Simulation summary

dissociation of adsorbed CH$_3$CH$_2$I into adsorbed CH$_2$CH$_2$I and H on Mo(110) at an EtCp precoverage of 2.3 nm⁻², supercell area of 1.75 nm²; r2SCAN+rVV10//rev-vdW-DF2 (remark: the same calculation in rev-vdW-DF2 missed its lab check on clean surfaces' barriers; the path may rise further; any barrier to entering the layer is left out; only an estimate, as no saddle converged; a reactant or product has no intact minimum; further bonds break past the saddle); transition-state energy relative to the gas-phase reactant: -0.57 eV